Computed values

compound  space group  measured  functional  remark  formation energy [eV/atom]
SnHfS$_{2}$Te$_{2}$  Pm  -  optB88-vdW  -  -0.8
orthorhombic PdS$_{2}$  Pbca  formation enthalpy -81.2 kJ/mol (298 K)  SCAN  doubtful: it includes the strain energy of another functional's geometry  -0.4
δ-Al3Pd2  P-3m1  -  PBE  -  -0.8
WSiC$_{2}$  P6$_{3}$mc  -  optB88-vdW  doubtful: it includes the strain energy of another functional's geometry  0.2
GeSi4C5  R3m  -  SCAN  doubtful: it includes the strain energy of another functional's geometry  0.6
Ti$_{2}$TaNbSe$_{8}$  C2/m  -  revPBE  doubtful: it includes the strain energy of another functional's geometry  -0.7
Na$_{3}$TaO$_{8}$  I$\bar{4}$2m  -  MACE-MPA-0 (machine-learned potential)  doubtful: it relaxed to a cell whose proportions differ from the given one's by over 8%  -1.5
Co$_{3}$Cu$_{4}$Pt  P3m1  -  PBE  doubtful: it includes the strain energy of another functional's geometry  0.1